First-principles data

crystal; system; functional; remark; result
Heusler TiFe2Sn; neutral point defect V_Sn, 32-atom cell, chemical potentials of the pure elements; LDA; doubtful: it includes the strain energy of another functional's geometry; formation energy 7.45 eV
Mo3Se2S4; neutral S-on-Se antisite in a sheet, 36-atom cell; RPBE; doubtful; electron affinity (EA) 3.99 eV